crystal; symmetry; method; remark; formation energy [eV/atom]
Hf1 N3 Zr2; I4/mmm; PW91; doubtful: it includes the strain energy of another functional's geometry; -1.80
WP; P-6m2; PBEsol; -; -0.49
Hf1 Mo1 Si1; Ima2; LAK; doubtful: it includes the strain energy of another functional's geometry; -0.52
Ge2 Hf1 O8 Zr1; P-4m2; PBE; -; -2.32
Ga1 In1 Sb2; Pmmn; PBEsol; -; 0.12
B8 Fe1 Re1; C2/m; r2SCAN; doubtful: it includes the strain energy of another functional's geometry; -0.05
CuGeAl2S5; P3m1; rev-vdW-DF2; -; -0.75
HfMoS3; P21/m; MACE-MPA-0 (machine-learned potential); -; -1.13
Ni1 Pt1 Si1; Pm; RPBE; -; -0.58
Ge1 O8 Si2 Zr1; Cmm2; r2SCAN; doubtful: it includes the strain energy of another functional's geometry; -2.71
TbY2O4Cl; P4/mmm; SevenNet-0 (machine-learned potential); -; -3.28
In1 N4 Y3; C2/m; PBEsol; doubtful: it includes the strain energy of another functional's geometry; -1.34